Calculated properties

## pyrochlore Bi$_{2}$Sn$_{2}$O$_{7}$ [Fd$\bar{3}$m, No. 227], -1% uniaxial strain along [110]
DFT-PBEsol results
threshold energy for strong absorption (10 per micrometer): 3.483 eV
spectral reflectance at 589 nm: 20.39 %
refractive index at 589 nm: 2.647
absorption index k at 589 nm: 0.000
refractive index at 193 nm: 1.718
absorption index k at 193 nm: 1.915